compound; system; method; remark; ligand-uptake reaction energy [eV]
HfF4(100); reaction Hf(CH3COO)3* + F* + CH3COOH(g) → Hf(CH3COO)4* + HF(g) at a top Hf atom (originally bonded to 6 F), 1.52 nm² cell; ωB97M-V//r²SCAN+rVV10; "not checked against measurements; a state may be metastable"; 0.84